DFT results

[rev-vdW-DF2] SiHF2 adsorbed on the (131) surface of C54-phase TiSi2 with mixed Si/Ti termination (lattice parameters a < b < c) (remark: this method missed its lab check): formation energy (gas-phase references: HF, SiH4, H2) = -3.97 eV
[r2SCAN+rVV10//rev-vdW-DF2] C2H4 adsorbed on the Si-terminated CoSi2(111) surface (remark: the same calculation in rev-vdW-DF2 missed its lab check): surface binding energy of the adsorbate, Eb (negative if bound) = -1.09 eV, formation energy relative to CH4(g) and H2(g) = 1.53 eV
[scalar-relativistic CCSD(T)] free pair of neutral neon and xenon atoms, lowest potential curve found, separated-atom asymptote set to zero (remark: the same calculation in r2SCAN missed its lab check on noble gases' repulsion below 80 eV): interaction energy ΔE_int at 3.25 Å = 0.024 eV
[hybrid DFT (HSE06)] V_O near the SiO2/4H-SiC interface, polar (0001) and (000-1) faces, 0.7 Å into the amorphous SiO2 from interface 2, the C face, (000-1), of 4H-SiC against SiO2, at a site bonded to 1 C + 1 Si (remark: one site in one model; one charge is only metastable; the defect moves or rebonds away from this site; this method missed its lab check; includes rebonding): ΔQ between the relaxed geometries of charge states 0 and -2 = 7.6 amu^½ Å
[B2GP-PLYP-D3(BJ)//ωB97X-D3(BJ)] gas-phase dissociative ionization e⁻ + AsMe2(NHMe) → AsMe2⁺ + NHMe + 2 e⁻ (remark: not checked against measurements): thermochemical reaction threshold ΔE(0 K) = 10.48 eV
[DFT (r2SCAN)] 3C-SiC, Be dopant on a C site, relaxed off-site Be, interstitial–vacancy-like configuration, defect charge +4: distance of the beryllium atom from its nominal lattice position = 1.87 Å
[rev-vdW-DF2] 5-atom Au cluster on α-cristobalite SiO2(101) with 4.9 F per 100 Å², no reaction with the surface (remark: the same calculation in r2SCAN+rVV10 missed its lab check; the flat form isn't level): energy of the heaped or upright form less the flat-lying form = 0.02 eV
[transition-state theory on rev-vdW-DF2//r2SCAN+rVV10] pristine Mo(110), reaction MoO2(acac)2 → C10H13MoO6* + H* (by C-H scission; MoO2(acac)2 = bis(acetylacetonato)dioxomolybdenum) at a full inhibitor layer of aniline (bound by aniline → C6H6N* + ½ H2; 2.6 per nm²), less one molecule per cell,, 1.54 nm² supercell, gas pressure 10 Pa (remark: not checked against measurements; its electronic state is in doubt; with estimated vibrations): Arrhenius activation energy Ea with the adsorbed state as initial state, T = 250 °C = 1.05 eV, log k (base 10, k in s⁻¹) for the surface reaction from the adsorbed state at 250 °C = 2.9, log10 of the rate constant of the reverse reaction in s⁻¹ at 250 °C = 5.9, log10 of the probability of reaction per gas-surface collision at 250 °C = 0.0
[transition-state theory on r2SCAN+rVV10] methylated silica glass (SiCOH) with three Si atoms for every two methyl groups (simulation cell Si27C18O45H54), reaction Si-CH3 + CH3OH → Si-OCH3 + CH4 of one molecule with one Si-CH3 bond, attack at the Si of one SiO3C1 unit, 1.85 Å bond taken as typical, leaving C attached to 3 H and 1 Si at 111°, 111° and 111° to this bond (remark: not checked against measurements; the glass is a bond-switching model; may be several orders of magnitude too high; no tunnelling or back reaction): log10 of the rate constant in s⁻¹ from the pre-reaction complex at 25 °C = -22.8, log10 of the reaction rate per bond in s⁻¹ at 25 °C, in equilibrium with the gas at 1 bar = -25.1
[PBEsol ΔSCF on r2SCAN+rVV10 geometries] hydroxylated α-Al2O3(0001), with 15.3 bridging OH per nm², C atom (bonded to 2 H, C and In; one of 3 alike) of intact adsorbed InEt3, coverage 0.73 per nm² (remark: its lab check passed, but had no case like this): BE(C 1s) relative to E_vac of the surface prior to adsorption (single-line experimental calibration) = 288.04 eV
[DD-PBE0 on HSE06 geometries] diamond cubic Si in Fd-3m, Al on Si's site next to Au on Si's site, charge +1, spin 1/2, about Cs symmetry, nucleus: Si with 3 Si at 2.33 to 2.37 Å and 1 Au at 2.45 Å, 4.12 Å from the atom with the most spin, mean of 2 alike (remark: rough, as it's sensitive to the k-mesh; the isotropic part lacks core polarization): isotropic hyperfine interaction with the ²⁹Si nucleus = -11.3 MHz, axial component b of the ²⁹Si hyperfine tensor (A∥ = a + 2b) = -7.89 MHz
[DD-r2SCAN] m-ZrO2, W dopant on a Zr site, energetically preferred configuration in each charge state (remark: the supercell may bias an open shell's anisotropy; not checked against measurements): dΔE_f/dε for (001) in-plane biaxial strain (positive in tension), q = +1, εF = 0 at the VBM = 133 meV/%, dE_f/dε (uniaxial stress ∥ [100], tensile ε > 0, q = +1, EF = E_VBM) = 68 meV/%
[optB88-vdW//rev-vdW-DF2] the reaction Ta(NH)Cl* → Ta(HCl)N* on N-terminated ε-TaN(10-11) (remark: the same calculation in rev-vdW-DF2 missed its lab check; only an estimate, as no saddle converged): barrier height from the adsorbed reactant to the transition state = 2.72 eV
[r2SCAN + T-matrix and Boltzmann transport] zinc-blende AlP in F-43m, Be dopant on an Al site, N_defect = 1e20 cm^-3, charge state -1, free-carrier scattering omitted (remark: this method missed its lab check on dopants that give free carriers; the defect's scattering is probably a little low): suppression of the phonon thermal conductivity at 300 K = 22 %, added lattice thermal resistivity Δ(1/κL) at 300 K = 2.7 m K/kW
[hybrid DFT (HSE06)] an O vacancy with added N near the interface of amorphous Al2O3 on amorphous In3GaZn2O8, 0.6 Å into the amorphous In3GaZn2O8 from interface 2 (remark: one site in one model; a lower structure may be missing; includes a wider rearrangement of the stack; not checked against measurements): binding energy of N relative to a free N atom (positive if bound), charge state +2 before and after binding = 2.84 eV, binding energy of N relative to a free N atom (positive if bound), Fermi level at the VBM of amorphous In3GaZn2O8 = 4.38 eV, energy gain on capture of a free N atom (positive if bound), Fermi level at the centre of the a-In3GaZn2O8 gap = 3.25 eV
[r2SCAN+rVV10] C-substituted perovskite SrTiO3 (1 C on Ti sites per 8 formula units), cell and ions fully relaxed at 0 GPa, P1 (remark: not checked against measurements): VBM O fraction = 0.98, Ti weight at the conduction band minimum (CBM) = 0.94
[RPBE] Ag6 cluster adsorbed on the bare TiN(111) surface with Ti termination, lowest-lying isomer found, unreacted with the support (remark: the same calculation in r2SCAN+rVV10 missed its lab check; a larger cell may hold a lower, longer shape; the slab's magnetism may be an artefact): E_f/atom, referenced to the bulk metal = -0.50 eV, average binding energy per atom of the supported cluster, free-atom reference (positive = bound) = 2.52 eV, fragmentation energy into adsorbed clusters of 4 and 2 atoms = 0.01 eV, fragmentation energy into adsorbed clusters of 3 and 3 atoms = 0.00 eV
[r2SCAN-D4//ωB97X-D3(BJ)] gas-phase reaction RuO4 + SiF(OH)(OSiH3)2 → RuO3(OSiF(OSiH3)2)(OH), second reactant: a molecular model of a silanol beside a fluoride; surface modeled: silica (remark: not checked against measurements; a species has a lower, rearranged form): enthalpy change from reactants to products at 298 K = 86.5 kJ mol⁻¹
[DFT (r2SCAN)] Mn at the coincidence interface of Ru(0001) with Ti-terminated TiN(111), substituting for Ru 1.2 Å from the interface plane, one solute atom per 1.01 nm², matched at 16:13 surface cells, rotated by 13.9°, TiN strained by 0.3% and 0.3% (remark: not checked against measurements; an idealized interface, with no sites tried inside the TiN): segregation energy relative to a substitutional site in bulk Ru (negative = favorable segregation) = -0.06 eV
[r2SCAN+rVV10] polar Pca2₁ ZrO2 containing Y on 6.25% of cation sites together with compensating O-site vacancies on 1.56% of O sites, (001) growth plane, +2% biaxial strain, disorder represented by a single quasi-random Zr30Y2O63 supercell (remark: not checked against measurements): mean static k value at fixed strain = 27.6, low-frequency dielectric constant along the growth direction at constant strain = 29.9, mean high-frequency relative permittivity = 4.96, εa at fixed strain (static, long axis) = 22.3, constant-strain static dielectric constant, b-axis component = 30.6, polar-axis (c) static dielectric constant, strain-clamped = 29.9
[LDA on rescaled PBEsol geometries] NiSi2(111) slab, CaF2-type, unreconstructed terrace, full Si-Ni-Si trilayer termination (remark: not checked against measurements): E_surf = 1.28 J m-2
[ωB97M-V//ωB97X-D3(BJ)] the reactant complex of the gas-phase reaction Hf(CH3O)3Cp + Si(OH)2(OSiH3)2 → Hf(OSi(OH)(OSiH3)2)(CH3O)2Cp + CH3OH, singlet; second reactant: a molecular model of a geminal silanol; surface modeled: silica (remark: not checked against measurements): enthalpy relative to the separated reactants at 298 K = -74.1 kJ mol⁻¹
[r2SCAN+rVV10] bare GaN(10-10), reaction GeH4(g) → GeH3* + H* (dissociative adsorption; GeH3 goes to the N atom and H to the Ga atom) at two bonded surface atoms (bare Ga and bare N), 1.32 nm² surface cell (remark: not checked against measurements): adsorption energy before reaction (negative if bound) = -0.47 eV, E_rxn (product vs. separated reactants) = -2.04 eV, reaction energy relative to the separated reactants, product at the best site found = -2.35 eV
[optB88-vdW//rev-vdW-DF2] dissociation of adsorbed CCHCHO into adsorbed CCHCO and H on Ru(0001) (remark: the same calculation in rev-vdW-DF2 missed its lab check): barrier height from the adsorbed reactant to the transition state = 0.50 eV
[collision-limit rate theory on ωB97M-V//ωB97X-D3(BJ)] the gas-phase protolysis Ni(acac)2 + CH3OH → Ni(CH3O)(acac) + Hacac, Hacac: acetylacetone (enol), acac: acetylacetonate (remark: this method missed its lab check on rates; no saddle was found, and the real rate may be far lower; a ground state's spin is unsure): common logarithm of an upper bound on the second-order rate coefficient in cm³ molecule⁻¹ s⁻¹ at 100 °C in the infinite-pressure limit = -22.9, common logarithm of an upper bound on the second-order rate coefficient in cm³ molecule⁻¹ s⁻¹ at 200 °C in the infinite-pressure limit = -19.7, common logarithm of an upper bound on the second-order rate coefficient in cm³ molecule⁻¹ s⁻¹ at 300 °C in the infinite-pressure limit = -17.6, common logarithm of an upper bound on the second-order rate coefficient in cm³ molecule⁻¹ s⁻¹ at 400 °C in the infinite-pressure limit = -16.1
[r2SCAN on r2SCAN+rVV10 geometries] bare Ir(111), intact adsorbed hexafluorobutadiene, coverage 0.98 per nm²: work function after adsorption = 6.40 eV
[LAK on r2SCAN geometries] InGaZnO4 in a low-density amorphous state at 5.24 g/cm³, O atom (bonded to 2 In and 1 Zn; 3.55 Å from the defect) at an O vacancy holding two H (charge 0; as two H on metals; the missing O was bonded to 2 In and 2 Zn; nearest metals In at 1.9 Å, In at 2.2 Å, Zn at 2.3 Å, Zn at 2.3 Å and Ga at 3.4 Å) (remark: such values missed their lab check; a learned potential made the glass): ¹⁷O NMR quadrupolar coupling parameter C_Q = 4.54 MHz
[hybrid DFT (HSE06)] Mg2Au in Pnma, after r2SCAN structural relaxation, unit cell with b < a < c: ⟨vF⟩ = 12.0 ×10⁵ m/s
[B2GP-PLYP-D3(BJ)//ωB97X-D3(BJ)] gas-phase DEA channel BH(NH3) + e⁻ → BH⁻ + NH3 (remark: not checked against measurements; a ground state's spin is unsure): thermochemical reaction threshold ΔE(0 K) = 0.51 eV
[r2SCAN+rVV10] polar orthorhombic HfO2 with both Sn substitution (6.25% of cation sites) and uncompensated O-site vacancies (1.56% of O sites), stress-free, Hf30Sn2O63 SQS supercell, one configuration: effective coordination number around Sn = 6.0, mean bond length around Sn = 2.202 Å, effective coordination number around Hf = 6.7, mean bond length around Hf = 2.128 Å, effective coordination number around O = 3.4, mean bond length around O = 2.129 Å
[transition-state theory on RPBE with PBEsol's prefactor] isolated Cu adatom at an Co-alloyed A-type step edge on Cu(111) (Co in alternate edge sites) (remark: the same calculation in r2SCAN+rVV10 missed its lab check on barriers; the added element's arrangement is assumed; only a scale, as the barrier is under 3 kT): terrace hopping rate per path at 25 °C = 1.3e+11 s⁻¹, terrace hopping rate per path at 100 °C = 2.3e+11 s⁻¹, terrace hopping rate per path at 250 °C = 4.2e+11 s⁻¹, terrace hopping rate per path at 400 °C = 6e+11 s⁻¹
[r2SCAN-D4/SMD//B3LYP-D4 with no outer waters and a literature proton hydration energy] H⁺ release from [Fe(C3H4N2)(H2O)5]³⁺ to form [Fe(C3H4N2)(OH)(H2O)4]²⁺ in aqueous solution, ligand, in any protonation state: pyrazole (remark: the same calculation in ωB97M-V/SMD missed its lab check; the method's mean absolute error on like measurements is 4.0 log units): pKa (25 °C) = -7.0